DFT results

## Sr₂Ga₂Al in No. 12, Cu_Ga center (9-fold site), 1 out of 12
HSE03 results
density of states within about 0.4 eV of the Fermi energy: 0.431 states/eV per atom

## V₅Se₈ in No. 12
DFT-PBEsol results
density of states within about 0.4 eV of the Fermi energy: 0.697 states/eV per atom
DOS spin polarization near EF: 18.88 %
maximum spin magnetic moment on a single atom: 1.550 μ_B

## AuCu₂In in No. 119, neutral V_In center, supercell of 36 atoms
optPBE-vdW results
density of states within about 0.4 eV of the Fermi energy: 0.298 states/eV per atom

## Ba2PtSi in R3m, neutral Si vacancy, 28-atom cell
r2SCAN+SOC results
density of states within about 0.4 eV of the Fermi energy: 0.761 states/eV per atom

## LaRh₆In₅ in No. 65
DFT-PBEsol results
density of states within about 0.4 eV of the Fermi energy: 0.396 states/eV per atom
G_VRH: 48.06 GPa
modulus of elasticity (Hill average): 130.6 GPa
ν (Hill average): 0.358
polycrystalline longitudinal sound velocity: 4.501 km/s
polycrystalline transverse sound velocity: 2.114 km/s

## LaAuSi in No. 194, neutral Laᵢ center, supercell of 24 atoms
DFT-HSE06 results
density of states within about 0.4 eV of the Fermi energy: 0.371 states/eV per atom

## YAlGe in No. 139, Zn_Al center, 1 out of 10
DFT-r2SCAN results
density of states within about 0.4 eV of the Fermi energy: 0.374 states/eV per atom

## Ca2RuRh3Si4 in P-4m2
SCAN results
density of states within about 0.4 eV of the Fermi energy: 0.363 states/eV per atom